Calculated properties

Task: estimate the DFT (r2SCAN) result for rhombohedral CsGeCl3 (space group R3m).
Answer: heat of formation -1.53 eV/atom